DFT results

1. PtPd₃Li₂ in No. 12: the Boltzmann equation for a metal (r²SCAN, scaled by Ziman's formula, with PBEsol's spin-orbit correction) phonon-limited resistivity at 77 K from the Ziman formula (r2SCAN, including any spin-orbit correction) 2.72 μΩ cm
2. Sn₂Cu in No. 225: the Boltzmann equation for a metal (r²SCAN, scaled by Ziman's formula, with PBEsol's spin-orbit correction) phonon-limited resistivity at 77 K from the Ziman formula (r2SCAN, including any spin-orbit correction) 1.71 μΩ cm
3. SnNb₂ in No. 139: the Boltzmann equation for a metal (r²SCAN, scaled by Ziman's formula, with PBEsol's spin-orbit correction) phonon-limited resistivity at 77 K from the Ziman formula (r2SCAN, including any spin-orbit correction) 3.14 μΩ cm
4. Be₂Ta₃ in No. 127: the Boltzmann equation for a metal (r²SCAN, scaled by Ziman's formula, with PBEsol's spin-orbit correction) phonon-limited resistivity at 77 K from the Ziman formula (r2SCAN, including any spin-orbit correction) 5.72 μΩ cm
5. Hf₃CaO in No. 63: the Boltzmann equation for a metal (r²SCAN, scaled by Ziman's formula, with PBEsol's spin-orbit correction) phonon-limited resistivity at 77 K from the Ziman formula (r2SCAN, including any spin-orbit correction) 8.79 μΩ cm
6. Ta5N6 in P63/mcm: the Boltzmann equation for a metal (r²SCAN, scaled by Ziman's formula, with PBEsol's spin-orbit correction) phonon-limited resistivity at 77 K from the Ziman formula (r2SCAN, including any spin-orbit correction) 23.32 μΩ cm
7. BaPdSn3 in I4mm, spin-orbit: if heavy: the Boltzmann equation for a metal (r²SCAN, scaled by Ziman's formula, with PBEsol's spin-orbit correction) phonon-limited resistivity at 77 K from the Ziman formula (r2SCAN, including any spin-orbit correction) 4.35 μΩ cm
8. NaCl-type protactinium monocarbide: the Boltzmann equation for a metal (r²SCAN, scaled by Ziman's formula, with PBEsol's spin-orbit correction) phonon-limited resistivity at 77 K from the Ziman formula (r2SCAN, including any spin-orbit correction) 1.87 μΩ cm
9. V₃Ta₂Ge in No. 194: the Boltzmann equation for a metal (r²SCAN, scaled by Ziman's formula, with PBEsol's spin-orbit correction) phonon-limited resistivity at 77 K from the Ziman formula (r2SCAN, including any spin-orbit correction) 18.97 μΩ cm
10. ordered Hf₀.₇₅Zr₀.₂₅N in No. 166, spin-orbit: if heavy: the Boltzmann equation for a metal (r²SCAN, scaled by Ziman's formula, with PBEsol's spin-orbit correction) phonon-limited resistivity at 77 K from the Ziman formula (r2SCAN, including any spin-orbit correction) 2.48 μΩ cm
11. Ta3W in Immm: the Boltzmann equation for a metal (r²SCAN, scaled by Ziman's formula, with PBEsol's spin-orbit correction) phonon-limited resistivity at 77 K from the Ziman formula (r2SCAN, including any spin-orbit correction) 2.21 μΩ cm
12. Hg₂AcCa in No. 225: the Boltzmann equation for a metal (r²SCAN, scaled by Ziman's formula, with PBEsol's spin-orbit correction) phonon-limited resistivity at 77 K from the Ziman formula (r2SCAN, including any spin-orbit correction) 8.60 μΩ cm